With r2SCAN+rVV10, we obtain for Cl5CsCuRb2 in Ibam, #72 a formation energy per atom of -1.83 eV per atom.

With DFT (r2SCAN), we obtain for AgPd5Y2 in Pbam, #55 a formation energy per atom of -0.83 eV per atom.

Calculations on O4PuTl2 in C2/m, #12 with DFT (r2SCAN) yield a formation energy per atom of -1.90 eV per atom.

Calculations on AgCaSb in F-43m, #216 with r2SCAN+rVV10 yield a formation energy per atom of -0.74 eV per atom.